formula, functional, remark, n at 633 nm
amorphous H40Si30N20O10 at 2.102 g/cm³, r2SCAN with HSE06's shift, a learned potential made the glass; this method failed a lab check: refractive index, 1.819
amorphous B37N31Si17H15 (2.636 g/cc), r2SCAN with HSE06's shift, a learned potential made the glass; this method failed a lab check: refractive index, 2.948
amorphous Si36H27C22N15 (2.578 g/cc), r2SCAN with HSE06's shift, a learned potential made the glass; this method failed a lab check: refractive index, 2.281
amorphous H41B30C15N14 (1.856 g/cc), r2SCAN with HSE06's shift, a learned potential made the glass; this method failed a lab check: refractive index, 2.114
amorphous 57.1ZnO–33SiO2–6.6Ga2O3–3.3Al2O3 (mol%), r2SCAN with HSE06's shift, a learned potential made the glass, 1.754
amorphous 78SnO2–22In2O3 (mol%), r2SCAN with HSE06's shift, a learned potential made the glass, 2.093
amorphous Zn79Hf21 oxide, r2SCAN with HSE06's shift, a learned potential made the glass, 2.034
amorphous 76.2ZnO–10.5Ga2O3–13.3SnO2 (mol%), r2SCAN with HSE06's shift, a learned potential made the glass, 2.034
amorphous 71.8ZnO–17.6In2O3–10.6SnO2 (mol%), r2SCAN with HSE06's shift, a learned potential made the glass, 2.150
amorphous 81ZnO–11.9Ga2O3–7.1In2O3 (mol%), r2SCAN with HSE06's shift, a learned potential made the glass, 2.026
amorphous Si64H30N6 (2.162 g/cc), r2SCAN with HSE06's shift, a learned potential made the glass; this method failed a lab check: refractive index, 3.627
amorphous Zn60Ga26Al14 oxide, r2SCAN with HSE06's shift, a learned potential made the glass, 1.912
amorphous H45C25Si20O10 (2.290 g/cc), r2SCAN with HSE06's shift, a learned potential made the glass; this method failed a lab check: refractive index, 1.980
amorphous H40C35Si25 (2.067 g/cc), r2SCAN with HSE06's shift, a learned potential made the glass; this method failed a lab check: refractive index, 2.129
amorphous Zn56Si30Sn14 oxide, r2SCAN with HSE06's shift, a learned potential made the glass, 1.823
amorphous C90B5N5 (3.162 g/cc), r2SCAN with HSE06's shift, a learned potential made the glass; this method failed a lab check: refractive index, 2.948